crystal & system & method & remark & ⁶⁹Ga principal hyperfine coupling constant (smallest in magnitude) [MHz] & ⁶⁹Ga principal hyperfine coupling constant (second largest in magnitude) [MHz] & ⁶⁹Ga principal hyperfine coupling constant (largest in magnitude) [MHz] \\
\hline
gallium nitride & defect pair of a Fe substitutional on Ga and a Ca substitutional on Ga, charge -1, spin 5/2, about Cs symmetry, nucleus: Ga with 4 N at 1.89 to 1.97 Å, 3.29 Å from the atom with the most spin, mean of 2 alike & HSE06 hybrid DFT & the isotropic part lacks core polarization & 5.73 & 6.35 & 8.52 \\